(100)-oriented tetragonal PdRuLaSi₂ surface (I-4m2, #119), 6.2 Å film; HSE06 (remark: doubtful: it includes the strain energy of another functional's geometry); surface energy σ: 1.76 J/m^2
orthorhombic Ga₄N₃P (Pmn2₁, #31); HSE06; computed largest energy gap near the Fermi level: 2.442 eV; computed ε(lowest unoccupied) − ε(highest occupied): 2.442 eV
(100)-oriented tetragonal AgPd₂Sc₂ surface (P4/mbm, #127), 11.0 Å film; r2SCAN (remark: doubtful); electronic DOS in a window of about ±0.2 eV centered on the Fermi energy: 0.653 states/eV per atom
tetragonal ZnWNb₁₄ (P4/mmm, #123), neutral V_{Nb} (site 2 of 5), 32-atom cell; HSE06; electronic DOS in a window of about ±0.4 eV centered on the Fermi energy: 0.842 states/eV per atom
La6AgGa (C2/m), Zn substituting for Ag, 1 in 4; PBEsol; unit-cell edge length a: 7.511 Å; cell length b: 7.515 Å; unit-cell edge length c: 9.239 Å; average nearest-neighbor distance at the 8-coordinate dopant site: 3.177 Å; relative change in volume per atom: -0.213 %
tetragonal Zn₂AgY₃ (P4/mmm, #123); PBEsol; K_0: 69 GPa
rhombohedral TlCaTeI (R3m, #160), 2D sheet, 3 layers; r2SCAN+rVV10; average nearest-neighbor distance: 3.163 Å; thickness excluding van der Waals radii: 22.63 Å; average interlayer distance d: 8.581 Å
hexagonal Au₂ScMgSi₂ (P-6m2, #187); r2SCAN; computed VBM–CBM gap: 0.00 eV
tetragonal CrTi₂CN₂ (I4mm, #107); PBEsol (remark: not the ground state); electronic DOS in a window of about ±0.4 eV centered on the Fermi energy: 0.399 states/eV per atom; spin polarization P close to the Fermi level: 15.44 %; largest atomic spin magnetic moment: 2.001 μB
(100)-oriented monoclinic Cr₂Zr₃N₅ surface (C2/m, #12), 17.5 Å film; HSE06; electronic DOS in a window of about ±0.2 eV centered on the Fermi energy: 0.177 states/eV per atom; spin polarization P close to the Fermi level: -51.43 %; largest atomic spin magnetic moment: 2.951 μB
tetragonal PdRh₃Y₄ (P4/mmm, #123); PBEsol; electronic DOS in a window of about ±0.4 eV centered on the Fermi energy: 0.516 states/eV per atom
Mg5La4Y (P4/mmm), (110) surface, 11.0 Å film; r2SCAN+SOC (remark: doubtful); electronic DOS in a window of about ±0.2 eV centered on the Fermi energy: 1.133 states/eV per atom
BaYAgSe3 (Cmcm); HSE06; computed direct band gap: 2.392 eV
(100)-oriented tetragonal Al₂Ga₂InP₅ surface (I-4m2, #119), 5.9 Å film; LDA (remark: doubtful: it includes the strain energy of another functional's geometry); surface energy σ: 1.04 J/m^2
tetragonal ZnRaPF (P4/nmm, #129); r2SCAN; computed VBM–CBM gap: 0.60 eV
monoclinic CoZr₂Ge (P2₁/m, #11); vdW-DF-cx; computed VBM–CBM gap: 0.00 eV